Calculated properties

Nd-doped polar orthorhombic HfO2 (Pca2₁) with Nd on 6.25% of cation sites and charge-compensating vacancies on 1.56% of O sites, (111) film at +2% biaxial strain, one quasi-random Hf30Nd2O63 cell | r²SCAN+rVV10 (remark: not checked against measurements) | unit-cell dimension a: 5.301 angstrom | unit-cell edge b: 5.085 angstrom | c-axis lattice constant: 5.115 angstrom